Computed values

formula  space group  method  result
monoclinic Cs3NbH8  Cm, no. 8  DFT (r2SCAN)  electron mass (at 7° from [10−1]) 1.4 m_e; electron mass (along b) 1.7 m_e; electron mass (at 16° from [101]) 1.9 m_e
triclinic Li3FeV(PO4)2(OH)2  P1, no. 1  r²SCAN+U  electron mass (along c) 11 m_e
ilmenite-type NiMnO3  -  r²SCAN+U  electron mass (in the ab plane) 4.5 m_e; electron mass (along c) 3.9 m_e
rhombohedral sodium lutetium sulfide  R-3m, no. 166  DFT (r2SCAN)  electron mass (in the ab plane) 0.46 m_e; electron mass (along c) 0.75 m_e
monoclinic Dy5(BO3)2F9  C2/c, no. 15  DFT (r2SCAN)  electron mass (at 3° from a) 0.95 m_e; electron mass (along b) 1.3 m_e; electron mass (at 3° from the normal to the ab plane) 1.4 m_e
orthorhombic Cs2PdAuO4  Amm2, no. 38  DFT (r2SCAN)  electron mass (along a) 1.4 m_e; electron mass (along b) 23 m_e; electron mass (along c) 47 m_e
monoclinic Cs2Tm2HfTe6  C2/m, no. 12  r²SCAN+rVV10  electron mass (along b) 0.32 m_e; electron mass (at 4° from the normal to the bc plane) 0.65 m_e; electron mass (at 4° from c) 1.6 m_e
tetragonal Mg30CrVO32  P4/mmm, no. 123  r²SCAN+U  electron mass (in the ab plane) 10 m_e; electron mass (along c) 1.1 m_e
orthorhombic calcium chromate  Cmcm, no. 63  DFT (r2SCAN)  electron mass (along a) 2.9 m_e; electron mass (along c) 6.5 m_e; electron mass (along b) 8.5 m_e
LiBaLaS3  Pnma  DFT (r2SCAN)  electron mass (along b) 0.61 m_e; electron mass (along a) 0.85 m_e; electron mass (along c) 1.1 m_e
monoclinic Rb2Mn(SO4)2·6H2O  P2_1/c, no. 14  r²SCAN+U  electron mass (at 2° from the normal to the ab plane) 0.51 m_e; electron mass (at 2° from a) 0.52 m_e; electron mass (along b) 0.53 m_e
Sr3AgBiO6  R-3c  DFT (r2SCAN)  electron mass (in the ab plane) 0.45 m_e; electron mass (along c) 0.44 m_e
orthorhombic Sr2ZnBi2  Cmc2_1, no. 36  r²SCAN+rVV10  electron mass (along b) 0.073 m_e; electron mass (along c) 0.077 m_e; electron mass (along a) 0.092 m_e
trigonal KPtAtO6  P312, no. 149  DFT (r2SCAN)  electron mass (in the ab plane) 4.0 m_e; electron mass (along c) 2.0 m_e
orthorhombic TlBa2BiS5  Cmc2_1, no. 36  r²SCAN+rVV10  electron mass (along a) 0.16 m_e; electron mass (along c) 0.23 m_e; electron mass (along b) 0.43 m_e
tetragonal EuHI  P4/nmm, no. 129  r²SCAN+rVV10  electron mass (in the ab plane) 0.47 m_e; electron mass (along c) 1.8 m_e